Computed values

* SnGe4SeTe4 (R3m): PET-OMat-S (machine-learned potential) volume 28.5 Å³/atom
* GeWO5 (Amm2): PET-OMat-S (machine-learned potential) volume 13.0 Å³/atom
* MgZn$_{2}$O$_{3}$ (P3m1, no. 156): LDA volume 11.4 Å³/atom
* Ga$_{2}$AlNP$_{2}$ (Imm2, no. 44): PBE+D3(BJ) volume 16.9 Å³/atom